Compound; Method; Remark; Standard potential E° vs. SHE [V]
aqueous half-reaction [Sn(OH)4(H2O)2] + 2 H⁺ + 2 e⁻ ⇌ [Sn(OH)2(H2O)] + 3 H2O; DLPNO-CCSD(T)/CBS//B3LYP-D4 plus ωB97M-V/SMD solvation with no outer waters; "the same calculation in ωB97M-V/SMD missed its lab check; the method's mean absolute error on like measurements is 0.29 V"; 0.30
aqueous half-reaction [Mn(OH)(H2O)5]²⁺ + e⁻ ⇌ [Mn(OH)(H2O)5]⁺; LC-ωPBE-D3(BJ)/SMD//B3LYP-D4 with no outer waters and a literature proton hydration energy; "the same calculation in ωB97M-V/SMD missed its lab check; the method's mean absolute error on like measurements is 0.44 V"; 1.11
aqueous [NiF2(H2O)4]⁺/[NiF2(H2O)4] redox couple; r²SCAN-D4/SMD//B3LYP-D4 with no outer waters and a literature proton hydration energy; "the same calculation in ωB97M-V/SMD missed its lab check; the method's mean absolute error on like measurements is 0.26 V"; 1.61
the aqueous half-reaction [MoO3(OH)]⁻ + 2 H2O + e⁻ ⇌ [MoO(OH)5]²⁻; ωB97M-V/SMD//B3LYP-D4 with no outer waters and a literature proton hydration energy; "this method missed its lab check; the method's mean absolute error on like measurements is 0.49 V"; -1.35